HSE06 predicts that iron substituting for tungsten in 2H-tungsten disulphide (remark: this method missed its lab check) has a maximum stable charge state, q_max of 0.00 e. PBEsol gives the Σ37 (750)[001] symmetric tilt grain boundary in bcc Mo (remark: the same calculation in r2SCAN missed its lab check) a specific grain boundary energy of 1.691 J m⁻². r2SCAN ΔSCF on r2SCAN+rVV10 geometries predicts that a surface Ru atom (bonded to 9 Ru, and to Cl of the adsorbate; 1.2 Å below the adsorbate-free surface's top heavy atom; one of 2 alike) beside the adsorbed product of the step MoO2Cl2 → MoO2Cl* + Cl* on 0.25 ML O(hcp)/Ru(0001)-(2×2) (surface coverage 0.99 nm⁻²) (remark: its lab check passed, but had no case like this; the product may have lower forms) has a Ru 3d5/2 binding energy (referenced to the Fermi level, calibrated to one measured line) of 279.55 eV, a ruthenium 3d5/2 core-electron binding energy shift (ΔCEBE) from the same level in the substrate of -0.44 eV, an initial-state component of the Ru 3d5/2 binding energy shift with respect to the substrate line of -0.37 eV and a core-hole screening contribution to the Ru 3d5/2 BE shift relative to the substrate signal of -0.07 eV. r2SCAN+rVV10 predicts that a freestanding (100)-oriented tetragonal HfO2 (P42/nmc) thin film with a thickness of 8 cation layers (Miller indices referred to a 3.6 × 3.6 × 5.2 Å cell, 2 H2O adsorbed per 37 Å² surface cell on each side) (remark: not checked against measurements) has a σ_surf along the 5.16 Å cell vector (tension-positive convention) of -1.36 N/m, a surface stress perpendicular to the 5.16 Å cell edge (tensile positive) of 2.67 N/m and a magnitude of the shear component of the surface stress along the 5.16 Å axis of 0.03 N/m. r2SCAN predicts that an O atom (bonded to 3 Ga; 3.67 Å from the defect) at interstitial H (charge -1; as a hydroxyl; nearest metals Ga at 2.4 Å, Ga at 2.7 Å, Ga at 2.8 Å, Ga at 2.9 Å and Ga at 3.1 Å) in Ga2O3 with an amorphous structure (remark: such values missed their lab check; a learned potential made the glass; metals trap two of the electrons, and in HSE06 such forms are almost never as stable as charge +1) has a C_Q(¹⁷O) of 5.33 MHz and an asymmetry parameter of the nuclear quadrupole interaction of 0.36. HSE06 on r2SCAN+rVV10 geometries predicts that polar orthorhombic (Pca21) HfO2 with Ca on 3.12% of the cation sites and compensating vacancies on 1.56% of the O sites ((001) film at +3% biaxial strain, one quasi-random Hf31CaO63 cell) (remark: not checked against measurements) has a calculated energy gap (counting any defect levels) of 5.1 eV. HSE06 ΔSCF on r2SCAN+rVV10 geometries gives a Si atom (bonded to 2 H and 2 I, and to O of the surface) of intact adsorbed SiH2I2 on clean amorphous InGaZnO4 surface (surface coverage 0.86 nm⁻²) (remark: its lab check passed, but had no case like this; one small patch, and a learned potential made the glass; at best metastable, as a reacted form is lower) a Si 2p3/2 core ionization energy (relative to the vacuum level of the surface with no adsorbate, calibrated using one experimental peak) of 108.28 eV. r2SCAN+rVV10 predicts that Al(OMe)3 adsorbed on α-cristobalite SiO2(101) with 4.9 single silanols per nm² (coverage 0.61 per nm², intact) (remark: this method missed its lab check; counts from the monomer, though the vapour can be largely dimers) has an Ead (negative values indicate attraction to the surface) of -1.94 eV. HISS gives arsenic substituting for nitrogen in beta-trisilicon tetranitride (P63/m, #176) (N site, CN = 3 (Si), d_avg = 1.74 Å, M = 1 μB (q = +1), 0 μB (q = 0), metastable at q = +1) (remark: one charge is never the lowest (negative U); this method missed its lab check) a charge-state transition level (+/0) referenced to the VBM of 1.21 eV and a charge-state transition level (+/0) under the CBM of 5.42 eV. r2SCAN+rVV10 gives the etch step (*Si)2(*SiH)SiH + HCl(g) → (*Si)2SiHCl + *SiH2 (HCl breaking the Si-Si dimer bond) on dimer-reconstructed Si(100)-(2×1) surface with each dimer atom capped by one H (surface area of 1.18 nm² per cell) a length of the newly formed Si-Cl bond in the product of 2.07 angstrom and a length of the newly formed Si-H bond in the product of 1.48 angstrom. HISS gives the O2 interstitial in amorphous In-Zn oxide with a cation ratio of In:Zn = 2:1 (relative to O2 gas with EF at the conduction band minimum, for a void-adjacent site whose q = 0 configuration is triplet O2 with neither O metal-bound) (remark: a learned potential made the glass; not checked against measurements, and a related check on crystals missed; without dispersion; one site in one model) an E^f (q = 0) of 0.49 eV, an E^f (q = -1) of -0.57 eV and an E^f (q = -2) of -0.59 eV. LAK on r2SCAN geometries gives an O vacancy holding one H (charge 0; as H on metal; the missing O was bonded to 1 In, 1 Ga and 1 Zn; nearest metals Zn at 1.9 Å, Ga at 1.9 Å, In at 2.2 Å, Ga at 3.3 Å and Ga at 3.8 Å) in a-InGaZnO (In:Ga:Zn = 3:2:1) (remark: not checked against measurements; a learned potential made the glass; this form is never the stable one in HSE06) an rms width of the whole ESR spectrum from In, Ga and H hyperfine coupling of 287.2 mT, a standard deviation of the full EPR spectrum due to In, Ga and H hyperfine splittings excluding the largest-contributing nucleus of 184.9 mT and a spin participation ratio (as a fraction of a cell of about 170 atoms) of 0.050. r2SCAN+rVV10 on rev-vdW-DF2 geometries gives an ordered monolayer of the thiol C4H10S (R-SH → RS* + ½ H2, R = butyl) on bare Cu(100) substrate (coverage 4.51 molecules nm⁻², 2 per surface cell) (remark: this kind of calculation missed its lab check; without the metal adatoms that real thiolates bind; such changes were mostly too negative) a work function change upon coating of -1.43 eV. ωB97X-D3(BJ) gives the TS of the ligand exchange Rh(CH2CHCH2)(CO)2(g) + BH3(g) → RhH(CO)2(g) + BH2CH2CHCH2(g) (S = 0 pathway, step 1 of 2) a magnitude of ν_imag of 131 cm⁻¹, a length of the extra rhodium-boron bond connecting the two reaction partners of 2.45 angstrom, a Rh-B MBO (additional reactant–reactant bond) of 0.28 and a Hirshfeld partial charge summed over the first reactant's atoms of 0.16 e. HSE06 predicts that a defect pair of the oxygen self-interstitial and hydrogen at an interstitial site in m-zirconium oxide (charge 0, spin 1/2, about C1 symmetry, nucleus: Zr with 8 O at 2.06 to 2.31 Å, 2.2 Å from the atom with the most spin) (remark: this charge is never the stable one; the isotropic part is numerically unsure by about 3 MHz; the isotropic part lacks core polarization) has a zirconium-91 principal hyperfine coupling (smallest in magnitude) of 13.6 MHz, an A(⁹¹Zr) principal value (middle in magnitude) of 14.8 MHz and a ⁹¹Zr principal hyperfine coupling constant of largest magnitude of 16.6 MHz. harmonic transition-state theory on RPBE//rev-vdW-DF2 predicts that the reaction Co(Cp)* → Co(cyclo[CCHCHCHCH])* + H* on Co(0001) has a log10 of the forward rate coefficient in s⁻¹ at 200 °C of -2.0, a log10 of the forward rate coefficient in s⁻¹ at 300 °C of 0.6, a log10 of the forward rate coefficient in s⁻¹ at 400 °C of 2.5 and a log10 of the site-normalized backward rate constant in s⁻¹ at unit coverages, 300 °C of 7.5. scalar-relativistic CCSD(T) predicts that an isolated system of one neutral rhodium atom and one neutral tantalum atom (state: lowest found, energy reference: free atoms) (remark: not checked against measurements) has a potential energy of interaction with the atoms 1 Å apart of 218.5 eV. LAK on r2SCAN geometries gives an O atom (bonded to 2 Ga and 1 Zn; 3.30 Å from the defect) at an O vacancy holding two H (charge +2; as one H on metal and a hydroxyl; the missing O was bonded to 1 Ga and 3 Zn; nearest metals Ga at 1.7 Å, Zn at 2.1 Å, Zn at 2.2 Å, Zn at 2.7 Å and Ga at 3.0 Å) in amorphous In-Ga-Zn oxide (In:Ga:Zn = 1:3:2) (remark: such values missed their lab check; a learned potential made the glass; includes a lasting rearrangement of the glass) a C_Q(¹⁷O) of 4.71 MHz. vdW-DF2 predicts that O3 adsorbed on bare RuAl(110) (coverage 1.00 per nm², reacted: split into 3 × O (on Al and Ru), 2 O-O bonds opened) has a shortest bond from adsorbate O to surface Al of 1.78 angstrom. rev-vdW-DF2 gives the elementary step CH2CH* → C2H2* + H* on the Al-terminated (110) surface of γ-TiAl (remark: this method missed its lab check) an activation barrier relative to the adsorbed reactant of 0.37 eV. PBE0-D3(BJ) on r2SCAN+rVV10 geometries predicts that the reaction Al-O + H2 → Al-H + H-O of one molecule with one Al-O bond in amorphous-phase Al2O3 (one bond chosen as representative, 1.79 Å long, coordination 5 O at the attacked Al and 3 Al at the leaving O, angles to the bond at that O 121° and 129°) (remark: not checked against measurements; a learned potential made the glass; the search is unsure in glasses with a metal) has an energy of the pre-reaction complex relative to the gas-phase molecule and the bare glass of 0.90 eV. scalar-relativistic r2SCAN gives an isolated system of one neutral arsenic atom and one neutral osmium atom (state: lowest found, energy reference: free atoms) (remark: not checked against measurements) a potential energy of interaction with the atoms 0.8 Å apart of 504.7 eV and a potential energy of interaction with the atoms 0.9 Å apart of 308.5 eV. B2GP-PLYP-D3(BJ)//ωB97X-D3(BJ) predicts that gaseous Ge(hmds)⁻ (triplet, anion of: (bis(trimethylsilyl)amido)germanium) (remark: the singlet is spin-contaminated, so the true gap is probably about twice this) has a ΔE_elec(singlet − triplet) of 0.22 eV. harmonic transition-state theory on optB88-vdW//rev-vdW-DF2 gives the reaction Rh(cyclo[CCH2CH2CHCHCH2CH2CH])(EtCp)* → Rh(EtCp)* + cyclo[CCH2CH2CHCHCH2CH2CH]* on Rh(211) (remark: the same calculation in rev-vdW-DF2 missed its lab check on barriers; the saddle is mainly another motion than the bond's breaking) a log10 of the forward rate coefficient in s⁻¹ at 200 °C of 9.3, a log10 of the forward rate coefficient in s⁻¹ at 300 °C of 9.9, a log10 of the forward rate coefficient in s⁻¹ at 400 °C of 10.3 and a log10 of the site-normalized backward rate constant in s⁻¹ at unit coverages, 300 °C of -1.4. HSE06 predicts that oxygen vacancy near the a-HfO2/a-InGaZnO4 interface (3.7 Å from interface 1 in a-HfO2, coordinated by 4 Hf) (remark: one site in one model) has a total spin moment in charge state +2 of 0.00 μB and a R_min(Hf-Hf) across the vacancy (charge +2) of 3.35 angstrom. rev-vdW-DF2 predicts that loss of one H atom from adsorbed SiH2Cl to the surface, forming SiHCl* and H*, on Si-terminated WSi2(112) in the tetragonal phase (remark: not checked against measurements) has a reaction energy at infinite separation of the adsorbed species of -0.41 eV. LDA predicts that perovskite SrTiO3 with 1 Ba for Sr in 4 formula units ((110) film clamped to the lattice of SrRuO3, space group Pmm2, pseudocubic axes a ≤ b, single domain at 0 K and fixed strain) (remark: the same calculation in r2SCAN+rVV10 missed its lab check; functionals disagree over twofold along one direction; functionals give different space groups; for one orientation of the dopants; the cell is polar, so this may be a frozen ferroelectric's response; omits the quantum motion that keeps real SrTiO3 non-polar) has an average static dielectric constant of 431, an out-of-plane static κ of 266, a static κ along the a axis of 337, a zero-frequency dielectric constant for E ∥ b of 337 and a total (ionic + electronic) dielectric constant in the c direction of 620. r2SCAN with half a core hole gives an O atom (neighbours Ga at 1.88 Å (which has 4 O), In at 2.06 Å (6 O), In at 2.10 Å (5 O)) in amorphous In-Ga mixed oxide with a molar In-to-Ga ratio of 3:1 (defect-free quenched configuration #4, spectral broadening 1 eV, measured ZnO peak used as the energy calibration standard) (remark: such values missed their lab check; a learned potential made the glass) a leading-edge position of the O K-edge XAS at σ_abs = 0.25 Mb of 531.91 eV, an O K-edge XAS intensity-weighted average energy (IWAE, 528–548 eV) of 538.76 eV, an O K-edge XAS peak position (1st of 3 peaks) of 534.1 eV, a hν at the 2nd of 3 O K-edge absorption maxima of 537.1 eV and an O K-edge absorption peak energy (3rd of 3 peaks) of 544.7 eV. r2SCAN + Boltzmann transport predicts that Al-terminated C2/m-Al8Mo3(100) surface, atomically flat and clean (cut with its top layer 0.37 Å above the next (Al) layer, termination variant 1, primitive surface cell, cell with β = 101°) (remark: this method missed its lab check on pure metals) has a 1 − p, with p the Fuchs specularity parameter (0 for specular reflection) of 0.128, a current-direction-averaged slope of film resistivity versus inverse thickness per surface, thick-film limit of 154.84 μΩ cm nm, a thickness-normalized surface resistivity contribution, Δρ·t per surface, thick film, [010] current direction of 98.75 μΩ cm nm, a thickness-normalized surface resistivity contribution, Δρ·t per surface, thick film, [001] current direction of 208.57 μΩ cm nm, a 1 - p, unrelaxed (0 for a specular surface) of 0.127 and a (ρ − ρ_bulk)·d per surface of a thick film in the fully diffuse limit of 1209.72 μΩ cm nm. PBEsol predicts that polar orthorhombic Hf0.5Zr0.5O2 (space group 29) with a cation-site Ge fraction of 6.25% (0 GPa, Hf15Zr15Ge2O64 quasirandom supercell, single configuration) (remark: not checked against measurements) has a unit-cell parameter a of 5.267 angstrom, a lattice constant b of 5.014 angstrom and a c-axis lattice constant of 5.045 angstrom. HSE06 (relaxed in HSE06) gives N on O's site in amorphous In-Zn oxide (In:Zn = 1:5) (at an O site originally bonded to Zn at 1.96 Å, Zn at 1.98 Å, Zn at 2.00 Å, In at 2.23 Å, Fermi level at the conduction band minimum, against ½N2 and ½O2) (remark: a learned potential made the glass; not checked against measurements, and a related check on crystals missed; one site in one model) an E^f (q = +1) of 5.57 eV, an E^f (q = 0) of 4.63 eV and an E^f (q = -1) of 4.04 eV. r2SCAN+rVV10 gives a Si atom (in C2H6NSi; bonded to N, and to 3 Ir of the surface) of reacted SiH3(NMe2) (split into C2H6NSi (on Ir) and 3 × H (on Ir)) on adsorbate-free Ir(111) (surface coverage 0.98 nm⁻²) (remark: other products may be lower) a Si–N bond length of 1.68 angstrom, a distance from Si to the nearest surface Ir atom of 2.29 angstrom, a d_max(Si–Ir) to the surface of 2.32 angstrom and a vertical distance above the highest heavy atom of the adsorbate-free surface of 1.8 angstrom.